1. tetragonal Cd1 Cu1 O2 (P4/mmm, No. 123): rev-vdW-DF2 density 7.385 g/cm3, average distance from each atom to its closest neighbor 2.071 Å, a-axis lattice constant 3.864 Å, lattice parameter c 3.131 Å, Cu-site bond length averaged over the 4 nearest neighbours 1.932 Å
2. HgZnTe2 (P3m1): DFT-PBEsol density 6.978 g/cm3, average distance from each atom to its closest neighbor 2.679 Å, a-axis lattice constant 4.426 Å, lattice parameter c 7.313 Å, Te-site bond length averaged over the 4 nearest neighbours 2.724 Å